DFT results

r²SCAN+rVV10 gives an N atom (bonded to 2 C and Al; accepting an H bond from O; one of 3 alike) of intact adsorbed Al(NEt2)3 on α-cristobalite SiO2 (101) with silanol number αOH = 4.9 nm⁻² (single silanols) (surface coverage 0.61 nm⁻²) (remark: at best metastable, as a reacted form is lower) a d(N–C) of 1.48 Å, a d(N–Al) of 1.86 Å, a H-bond distance as acceptor, measured to the H on the donor O of 1.86 Å and a vertical position with respect to the top non-H surface atom prior to adsorption of 1.8 Å.